Crystal & Symmetry & Functional & Elastic constant (C11) [GPa] & Elastic constant (C12) [GPa] & Elastic constant (C13) [GPa] & Elastic constant (C33) [GPa] & Elastic constant (C44) [GPa] & Elastic constant (C66) [GPa] \\
\hline
SrB$_2$C$_2$ & I4/mcm & r²SCAN & 381 & 194 & 23.1 & 162 & 61.3 & 205 \\